Calculated properties

| Crystal | Space group | System | Functional | Remark | Mean NN distance [Å] | Height difference between the highest and lowest nuclei in the film [Å] | min. internuclear distance [Å] |
|---|---|---|---|---|---|---|---|
| Fe3CoNi | R3m | (11-20) surface, 4.9 Å film | PBEsol | not the ground state | 2.359 | 3.821 | 2.316 |